formula; symmetry; case; method; result
Zr6GeSb2; P31m; neutral Zr-on-Sb antisite, 27-atom cell; vdW-DF-C09; D(E) averaged from about 0.4 eV below to about 0.4 eV above E_F 0.754 states/eV per atom
NbIrCo2; P4/mmm, no. 123; -; DFT (PBEsol); D(E) averaged from about 0.4 eV below to about 0.4 eV above E_F 0.887 states/eV per atom
Y3ScBiTe3; Amm2, no. 38; -; DFT (PBEsol); "D(E) averaged from about 0.4 eV below to about 0.4 eV above E_F 0.547 states/eV per atom; Hill-averaged shear modulus G_H 29.87 GPa; VRH-averaged elastic modulus E 77.96 GPa; maximum phonon frequency at Γ (simulation cell) 185.5 cm^-1; formation energy referenced to the Cmmm phases of Sc4BiTe3 and Y4BiTe3 6.403 meV per atom; VRH Poisson's ratio 0.305"
Ti10TaNbSb4; I-42m, no. 121; -; optB88-vdW; D(E) averaged from about 0.4 eV below to about 0.4 eV above E_F 1.413 states/eV per atom
YSc2GaN; P4/mmm, no. 123; neutral oxygen interstitial, 30-atom simulation cell; DFT-LDA; D(E) averaged from about 0.4 eV below to about 0.4 eV above E_F 0.443 states/eV per atom
ScMn3Rh3P4; P-6m2; -; OFR2; "D(E) averaged from about 0.4 eV below to about 0.4 eV above E_F 0.567 states/eV per atom; spin polarization P close to the Fermi level -15.46 %; largest local magnetic moment (spin contribution) 1.317 Bohr magnetons"
TiNbCo16; C2/m, no. 12; -; DFT (PBEsol); "D(E) averaged from about 0.4 eV below to about 0.4 eV above E_F 1.179 states/eV per atom; spin polarization P close to the Fermi level -52.46 %; largest local magnetic moment (spin contribution) 1.388 Bohr magnetons; formation energy referenced to the I4/mmm phases of TiCo8 and NbCo8 0.439 meV per atom"
V6RuCo; Pm-3, no. 200; iridium substitutional on cobalt, sublattice concentration 1/4; r²SCAN+rVV10; D(E) averaged from about 0.4 eV below to about 0.4 eV above E_F 0.797 states/eV per atom